According to r2SCAN meta-GGA, an O atom (bonded to 1 In, 1 Ga and 1 Zn; 2.78 Å from the defect) at interstitial H (charge -1; as H on metal; nearest metals Zn at 1.7 Å, In at 1.8 Å, Zn at 2.9 Å, In at 3.2 Å and Ga at 3.3 Å) in a-InGaZnO₄ (low density, 4.75 g/cc) (remark: such values missed their lab check; a learned potential made the glass; usually not the lowest form at this charge) has a quadrupole coupling C_Q of ¹⁷O of 4.87 MHz and a field-gradient asymmetry η of 0.66.
At the r2SCAN meta-GGA level, an O atom (bonded to 3 In and 1 Zn; 3.08 Å from the defect) at an O vacancy holding one H (charge -1; as H on metal; the missing O was bonded to 1 In and 2 Zn; nearest metals Zn at 1.9 Å, Zn at 2.3 Å, Zn at 2.9 Å, In at 2.9 Å and Zn at 3.3 Å) in amorphous multicomponent oxide with In, Ga and Zn cations in a mole ratio of 1:1:2 (remark: such values missed their lab check; a learned potential made the glass; it may ionize in a larger cell; metals trap two of the electrons, and in HSE06 such forms are almost never as stable as charge +1; includes a lasting rearrangement of the glass) shows a quadrupole coupling C_Q of ¹⁷O of -2.38 MHz and a field-gradient asymmetry η of 0.52.
At the LAK on r2SCAN geometries level, an O atom (bonded to 1 Ga and 2 Zn at 1.85 to 1.99 Å) in amorphous multicomponent oxide with In, Ga and Zn cations in a mole ratio of 5:1:6 (sample 2, generated by quenching, no defect introduced) (remark: such values missed their lab check; a learned potential made the glass; the sign means little, as η is near 1) shows a quadrupole coupling C_Q of ¹⁷O of 2.14 MHz.
At the LAK on r2SCAN geometries level, an O atom (bonded to 2 Ga and 2 Zn at 1.99 to 2.05 Å) in amorphous multicomponent oxide with In, Ga and Zn cations in a mole ratio of 1:3:6 (sample 4, generated by quenching, no defect introduced) (remark: such values missed their lab check; a learned potential made the glass) shows a quadrupole coupling C_Q of ¹⁷O of 3.38 MHz.